* AgCoSc2C (space group P4/mmm, no. 123): r2SCAN mean Bader charge (Sc) 1.64 e, mean Bader charge (Co) -0.18 e, mean Bader charge (Ag) -1.36 e, mean Bader charge (C) -1.75 e
* MnLaSb2 (space group P4/nmm, no. 129): r²SCAN+rVV10 mean Bader charge (La) 1.47 e, mean Bader charge (Mn) 0.51 e, mean Bader charge (Sb) -0.99 e
* Sc3Zn2In4 (space group C2/m): r2SCAN mean Bader charge (Sc) 1.36 e, mean Bader charge (Zn) -0.51 e, mean Bader charge (In) -0.76 e
* BaFeF5 (space group P21/c): r²SCAN+U mean Bader charge (Ba) 1.76 e, mean Bader charge (Fe) 2.13 e, mean Bader charge (F) -0.78 e
* In3HgF3 (space group P21/m, no. 11): r²SCAN+rVV10 mean Bader charge (Hg) -0.36 e, mean Bader charge (In) 0.94 e, mean Bader charge (F) -0.82 e
* Co6FeGe (space group P-6m2, no. 187): r2SCAN mean Bader charge (Fe) 0.29 e, mean Bader charge (Co) -0.03 e, mean Bader charge (Ge) -0.12 e
* C7H19Cl2CuN3 (space group P-1, no. 2): r²SCAN+rVV10 mean Bader charge (N) -1.10 e, mean Bader charge (H) 0.12 e, mean Bader charge (Cu) 1.01 e, mean Bader charge (C) 0.22 e, mean Bader charge (Cl) -0.73 e
* Pt2Rh4Nb (space group P1, no. 1): r2SCAN mean Bader charge (Nb) 1.57 e, mean Bader charge (Rh) -0.17 e, mean Bader charge (Pt) -0.45 e
* Cr2NaRb3O8 (space group P-3m1, no. 164): r2SCAN mean Bader charge (Rb) 0.88 e, mean Bader charge (Na) 0.90 e, mean Bader charge (Cr) 2.16 e, mean Bader charge (O) -0.98 e
* GaPdLa (space group P-62m, no. 189): r2SCAN mean Bader charge (La) 1.41 e, mean Bader charge (Pd) -1.17 e, mean Bader charge (Ga) -0.24 e
* Ga2Au2AgSr (space group P-3m1, no. 164): r2SCAN mean Bader charge (Sr) 1.45 e, mean Bader charge (Ag) 0.04 e, mean Bader charge (Au) -1.05 e, mean Bader charge (Ga) 0.31 e
* SnIr2Si2 (space group I4/mmm, no. 139): r2SCAN mean Bader charge (Ir) -2.23 e, mean Bader charge (Sn) 0.60 e, mean Bader charge (Si) 1.93 e
* Co7Mn9 (space group Pm-3m, no. 221): r2SCAN mean Bader charge (Mn) 0.38 e, mean Bader charge (Co) -0.49 e
* MoGaO4 (space group I41md, no. 109): r²SCAN+U mean Bader charge (Ga) 2.05 e, mean Bader charge (Mo) 2.67 e, mean Bader charge (O) -1.18 e
* Ag5Mg3 (space group P4/mmm, no. 123): r2SCAN mean Bader charge (Mg) 1.56 e, mean Bader charge (Ag) -0.94 e
* PaCe2O4Se (space group P4/mmm, no. 123): r²SCAN+U mean Bader charge (Ce) 1.99 e, mean Bader charge (Pa) 2.72 e, mean Bader charge (O) -1.33 e, mean Bader charge (Se) -1.37 e